DFT results

tetragonal YSbSe [I4/mmm, no. 139] by SevenNet-0 (machine-learned potential) (remark: without LO-TO splitting) → highest optical phonon frequency at Γ 145 cm⁻¹
CdAs2 [I4122], +1.6% uniaxial strain along [001], other dimensions held by HSE (remark: without LO-TO splitting) → highest optical phonon frequency at Γ 262 cm⁻¹
rhombohedral Sr2SCl2 [R-3m, no. 166], with the lattice vectors of Sr2SBr2 by r2SCAN+D3(BJ) (remark: without LO-TO splitting) → highest optical phonon frequency at Γ 237 cm⁻¹
tetragonal Zr2CaSrN4 [P4mm, no. 99] by r2SCAN+D3(BJ)-ATM (remark: without LO-TO splitting) → highest optical phonon frequency at Γ 754 cm⁻¹
SnCd2Zn3Te6 [P3m1] by PET-OMat-S (machine-learned potential) (remark: without LO-TO splitting) → highest optical phonon frequency at Γ 170 cm⁻¹
orthorhombic Au3Ru [Cmmm, no. 65] by r²SCAN (remark: without LO-TO splitting) → highest optical phonon frequency at Γ 167 cm⁻¹
hexagonal PbFe3Sb2 [P-6m2, no. 187] by HSE (remark: without LO-TO splitting) → highest optical phonon frequency at Γ 238 cm⁻¹
orthorhombic InAu [Pnma, no. 62] by GGA-PBEsol (remark: without LO-TO splitting) → highest optical phonon frequency at Γ 147 cm⁻¹
rhombohedral As2SSe2 [R-3m, no. 166], under biaxial strain of +3% in the (0001) plane, other dimensions fixed by vdW-DF-cx (remark: without LO-TO splitting) → highest optical phonon frequency at Γ 243 cm⁻¹
Hf2SnS2Se4 [P3m1], +1.5% biaxial strain in the (0001) plane by r2SCAN+D3(BJ) (remark: without LO-TO splitting) → highest optical phonon frequency at Γ 321 cm⁻¹
rhombohedral Y3LaSr3O9 [R3, no. 146] by MACE-MPA-0+D3(BJ) (machine-learned potential) (remark: without LO-TO splitting) → highest optical phonon frequency at Γ 623 cm⁻¹
hexagonal SnSTe [P6_3mc, no. 186], +2% uniaxial strain parallel to [1-100] by DFT-LDA (remark: doubtful: it relaxed to a cell whose proportions differ from the given one's by over 8%; without LO-TO splitting) → highest optical phonon frequency at Γ 255 cm⁻¹